Computed values

When the Be-Fe pair (Be<sub>Ga</sub>–Fe<sub>Ga</sub>) in beta-Ga<sub>2</sub>O<sub>3</sub> (C2/m) (charge -1, spin 5/2, on the Ga site with 4 O at a mean 1.84 Å and the Ga site with 6 O at a mean 2.00 Å, about C1 symmetry, nucleus: Fe with 6 O at 1.91 to 2.26 Å, part of the defect and with the most spin) is calculated with PBEsol on HSE06 geometries, the local spin population from Voronoi analysis is 4.033 electrons. We ran DD-PBE0 on HSE06 geometries on interstitial W in zinc-blende GaAs (F-43m) (charge +1, spin 1/2, about C3v symmetry, nucleus: Ga with 4 As at 2.40 to 2.59 Å and 1 W at 2.58 Å, 2.58 Å from the atom with the most spin, mean of 3 alike) and found that its local spin population from Voronoi analysis is 0.007 electrons. When the vacancy-H pair (V<sub>O</sub>–H<sub>i</sub>) in zircon (O<sub>4</sub>SiZr) (charge 0, spin 1/2, about Cs symmetry, nucleus: Zr with 7 O at 2.09 to 2.30 Å and 1 H at 2.36 Å, 3.76 Å from the atom with the most spin) is calculated with PBEsol on HSE06 geometries (remark: this charge is never the stable one), the local spin population from Voronoi analysis is 0.174 electrons. When the Ca-Zr pair (Ca<sub>Al</sub>–Zr<sub>Al</sub>) in wurtzite AlN (P6<sub>3</sub>mc) (charge -1, spin 1/2, about Cs symmetry, nucleus: Al with 4 N at 1.84 to 1.90 Å, 3.21 Å from the atom with the most spin, mean of 2 alike) is calculated with PBEsol on HSE06 geometries, the local spin population from Voronoi analysis is 0.012 electrons. When the B-B pair (B<sub>C</sub>–B<sub>C</sub>) in 3C-CSi (3C polytype, charge -1, spin 1/2, about C2v symmetry, nucleus: C with 4 Si at 1.87 to 1.90 Å, 3.11 Å from the atom with the most spin, mean of 4 alike) is calculated with r²SCAN on HSE06 geometries, the local spin population from Voronoi analysis is 0.009 electrons. When the S-Ta pair (S<sub>O</sub>–Ta<sub>Hf</sub>) in monoclinic HfO<sub>2</sub> (P2<sub>1</sub>/c) (charge -1, spin 1, on the O site with 3 Hf at a mean 2.08 Å, about C1 symmetry, nucleus: Hf with 6 O at 2.04 to 2.34 Å and 1 S at 2.37 Å, 4.41 Å from the atom with the most spin) is calculated with DD-PBE0 on HSE06 geometries, the local spin population from Voronoi analysis is 0.025 electrons. When the Si-Ti pair (Si<sub>Zr</sub>–Ti<sub>Zr</sub>) in monoclinic O<sub>2</sub>Zr (P2<sub>1</sub>/c) (charge +1, spin 1/2, about C1 symmetry, nucleus: Ti with 6 O at 1.81 to 2.29 Å, part of the defect, 4.85 Å from the atom with the most spin) is calculated with PBEsol on HSE06 geometries (remark: a lower, rearranged state exists), the local spin population from Voronoi analysis is 0.000 electrons. We ran DD-PBE0 on HSE06 geometries on the W interstitial in zincblende GeSi (an ordered alloy, charge +1, spin 1/2, about C3v symmetry, nucleus: Si with 4 Ge at 2.39 to 2.40 Å, 4.62 Å from the atom with the most spin, mean of 3 alike) (remark: sensitive to the k-mesh) and found that its local spin population from Voronoi analysis is 0.003 electrons. We ran r²SCAN on HSE06 geometries on the As-vacancy pair (As<sub>Ge</sub>–V<sub>Ge</sub>) in diamond-cubic Ge (Fd-3m) (at the measured lattice, charge -2, spin 1/2, about Cs symmetry, nucleus: Ge with 4 Ge at 2.45 to 2.49 Å, 4.32 Å from the atom with the most spin, mean of 2 alike) (remark: probably depends on the cell's size; sensitive to the k-mesh) and found that its local spin population from Voronoi analysis is 0.035 electrons. We ran DD-PBE0 on HSE06 geometries on Rh on Sn's site in rutile SnO2 (P42/mnm) (charge 0, spin 1/2, about D2h symmetry, nucleus: Sn with 6 O at 2.05 to 2.10 Å, 3.7 Å from the atom with the most spin, mean of 4 alike) and found that its local spin population from Voronoi analysis is -0.001 electrons. We ran PBEsol on HSE06 geometries on the Al-H pair (Al<sub>La</sub>–H<sub>i</sub>) in A-La<sub>2</sub>O<sub>3</sub> (charge 0, spin 1/2, about C1 symmetry, nucleus: La with 7 O at 2.33 to 2.75 Å, 3.86 Å from the atom with the most spin) (remark: this charge is never the stable one; the cell is far too small for this state) and found that its local spin population from Voronoi analysis is 0.008 electrons. When Al on Hf's site next to Ta on Hf's site in HfZrO4 (Pc) (polar orthorhombic phase, Hf and Zr in alternate (001) planes, charge -1, spin 1/2, about C1 symmetry, nucleus: Ta with 7 O at 1.97 to 2.34 Å, part of the defect and with the most spin) is calculated with PBEsol on HSE06 geometries, the local spin population from Voronoi analysis is 0.543 electrons.